Simulation summary

Within r²SCAN, orthorhombic Na₂BO₂(OH) in Pnma, #62 is found to have a formation energy of -2.0 eV/atom.
Within r²SCAN, monoclinic RbLiMoO₄ in Cc, #9 is found to have a formation energy of -2.3 eV/atom.